Computed values

LiNaPb₂BrCl₅ (P1) was studied in r2SCAN meta-GGA, where its average volume per atom equals 27.2 Å3/atom.
A Cr dopant on a Hf site in dihafnium silicide (Hf₂Si) (I4/mcm) (1 out of 16) was studied in BLYP, where its density of electronic states g(E) within roughly 0.4 eV on either side of the Fermi level equals 0.506 states/eV per atom.